Computed values

1. interstitial O in amorphous In-Ga-Zn oxide (In:Ga:Zn = 2:1:2), at a site where it rests at charge 0 as a peroxide ion, with O bonded to Ga at 1.88 Å, In at 2.24 Å, and O bonded to In at 2.19 Å, In at 2.24 Å, Fermi level at the conduction band minimum, against ½O2: hybrid DFT (HSE06) (remark: a learned potential made the glass; not checked against measurements, and a related check on crystals missed; a single hole may be bound too weakly; one site in one model; includes a lasting rearrangement of the glass; a lower form of another sort isn't counted) defect formation energy E^f[X^q] for q = -1 0.65 eV